optB88-vdW predicts that Zn<sub>4</sub>CdSe<sub>2</sub>Te<sub>3</sub> (Cm) has a hole eff. mass (directional harmonic avg.) of 0.170 m0.

LDA predicts that ordered MgSe<sub>0.25</sub>Te<sub>0.75</sub> (Amm2) has a hole eff. mass (directional harmonic avg.) of 0.445 m0.

PBEsol+D3 gives AgCs<sub>5</sub>Br<sub>4</sub> (I4/mmm) a hole eff. mass (directional harmonic avg.) of 0.620 m0.

rev-vdW-DF2 predicts that GeSbTe (Pnna) has a hole eff. mass (directional harmonic avg.) of 0.377 m0.

r2SCAN+D3(BJ) predicts that InSbSe (Pm) has a hole eff. mass (directional harmonic avg.) of 0.853 m0.

r²SCAN predicts that SnZn<sub>2</sub>GeAs<sub>4</sub> (I-4) has a hole eff. mass (directional harmonic avg.) of 0.081 m0.

r2SCAN+D3(BJ) gives a two-dimensional structure of ordered InSe<sub>0.5</sub>S<sub>0.5</sub> (Imm2) (1 layer) (remark: doubtful) a hole eff. mass (directional harmonic avg.) of 4.093 m0.

PBEsol+D3(BJ) gives InMgLiO<sub>3</sub> (Imm2) (remark: doubtful) a hole eff. mass (directional harmonic avg.) of 1.148 m0.

r2SCAN+rVV10 predicts that NiCs<sub>2</sub>Po<sub>2</sub> (Immm) (remark: doubtful) has a hole eff. mass (directional harmonic avg.) of 2.060 m0.

GGA-PBEsol gives Ag4Cd2Si2SeSTe6 (P1) (remark: doubtful: the gap is so narrow that the bands may be inverted) a hole eff. mass (directional harmonic avg.) of 0.269 m0.

r²SCAN predicts that Ag<sub>3</sub>CuSr<sub>4</sub>Ba<sub>4</sub>Sb<sub>4</sub> (P-43m) has a hole eff. mass (directional harmonic avg.) of 0.143 m0, a median optical transition energy E<sub>med</sub> of 0.956 eV and a BaSrAgSb–BaSrCuSb mixing energy (F-43m endmembers as reference) of 0.410 meV/atom.

mBJ gives CrGaInScO<sub>6</sub> (R3) a hole eff. mass (directional harmonic avg.) of 4.610 m0 and a maximum local spin moment of 2.744 μ_B.

r²SCAN predicts that AlCu<sub>2</sub>BSe<sub>4</sub> (I-4) has a hole eff. mass (directional harmonic avg.) of 0.496 m0.

r²SCAN predicts that Cs2LiIrBr6 (P-3m1) (remark: doubtful) has a hole eff. mass (directional harmonic avg.) of 2.364 m0.

r2SCAN+rVV10 gives a sheet of NaSnBr3 (Cmc21) (1 layer) a hole eff. mass (directional harmonic avg.) of 0.987 m0.

r2SCAN+D3(BJ) gives HgScRbBr<sub>6</sub> (P312) (remark: doubtful) a hole eff. mass (directional harmonic avg.) of 3.168 m0.

HSE gives CaMgMo2O8 (P422) (remark: doubtful) a hole eff. mass (directional harmonic avg.) of 1.729 m0.

r2SCAN+D3(BJ) predicts that a two-dimensional structure of HfSHBr (R3m) (2 layers) has a hole eff. mass (directional harmonic avg.) of 0.601 m0.

HSE gives InNO2 (P3121) a hole eff. mass (directional harmonic avg.) of 0.858 m0.

GGA-PBEsol predicts that InHgTlCl<sub>6</sub> (P312) has a hole eff. mass (directional harmonic avg.) of 0.862 m0, a Hill-averaged shear modulus G<sub>H</sub> of 5.83 GPa, a VRH-averaged elastic modulus E of 15.90 GPa, an elastic modulus C<sub>11</sub> of 37.73 GPa, an elastic modulus C<sub>12</sub> of 24.20 GPa and an elastic modulus C<sub>13</sub> of 14.53 GPa.

GLLB-SC predicts that Sn<sub>6</sub>Pb<sub>2</sub>Se<sub>5</sub>S<sub>3</sub> (Cm) has a hole eff. mass (directional harmonic avg.) of 0.209 m0.

GGA-PBEsol predicts that Ga<sub>4</sub>In<sub>3</sub>P<sub>2</sub>As<sub>5</sub> (Cm) (remark: doubtful: the gap is so narrow that the bands may be inverted) has a hole eff. mass (directional harmonic avg.) of 0.055 m0.

r²SCAN gives Zn<sub>6</sub>HgMgS<sub>4</sub>Se<sub>4</sub> (Fmm2) a hole eff. mass (directional harmonic avg.) of 0.382 m0 and a HgZn<sub>3</sub>S<sub>2</sub>Se<sub>2</sub>–MgZn<sub>3</sub>S<sub>2</sub>Se<sub>2</sub> mixing energy (Pmm2 endmembers as reference) of -0.975 meV/atom.

r2SCAN+D3(BJ)-ATM gives PdKCsH<sub>4</sub> (I-4m2) (remark: doubtful) a hole eff. mass (directional harmonic avg.) of 8.579 m0.

LDA predicts that a sheet of SnPt2Se6 (P-31m) (2 layers) has a hole eff. mass (directional harmonic avg.) of 0.947 m0.

BLYP predicts that RhSbO4 (P21/c) has a hole eff. mass (directional harmonic avg.) of 2.587 m0.

GGA-PBEsol gives Cd4MgHgZn2Te8 (Imm2) a hole eff. mass (directional harmonic avg.) of 0.178 m0 and a Cd<sub>2</sub>HgZnTe<sub>4</sub>–Cd<sub>2</sub>MgZnTe<sub>4</sub> mixing energy (Amm2 endmembers as reference) of 0.648 meV/atom.

r²SCAN predicts that BaAg2SnS3Se (P1) has a hole eff. mass (directional harmonic avg.) of 0.444 m0.

r2SCAN+D3(BJ) gives Ti6Si2CF6 (P-31m) (remark: doubtful) a hole eff. mass (directional harmonic avg.) of 0.815 m0.

r2SCAN+rVV10 gives Pb<sub>3</sub>MgS<sub>2</sub>Se<sub>2</sub> (R-3m) a hole eff. mass (directional harmonic avg.) of 0.214 m0.

r²SCAN gives GeBi<sub>2</sub>S<sub>2</sub>Te<sub>2</sub> (R3m) a hole eff. mass (directional harmonic avg.) of 0.819 m0.

r²SCAN predicts that SnPb<sub>4</sub>Se<sub>5</sub> (C2/m) (remark: doubtful) has a hole eff. mass (directional harmonic avg.) of 0.111 m0.